DFT results

r2SCAN meta-GGA gives the vacancy-O pair (V_Si–O_i) in 4H-silicon carbide (at a hexagonal (h) Si lattice site, total spin moment 1 μB in the +1 charge state and 0 μB in the 0 charge state) (remark: the same atoms are lower as another defect; the spin is unsure; may be a broken-symmetry spin state; such values missed their lab check) a reorganisation energy λ for q = +1, starting at the q = 0 equilibrium geometry of 0.24 eV, a S_HR in charge state +1, from the geometry of charge state 0 of 7.1, an effective vibrational energy ħΩ of the charge +1 state along the +1/0 configuration coordinate of 24 meV, a reorganisation energy λ for q = 0, starting at the q = +1 equilibrium geometry of 0.89 eV, a S_HR in charge state 0, from the geometry of charge state +1 of 20 and an effective vibrational energy ħΩ of the charge 0 state along the +1/0 configuration coordinate of 43 meV.